[r2SCAN] Ca9Nb7O24 (space group #2): incompressibility = 164 GPa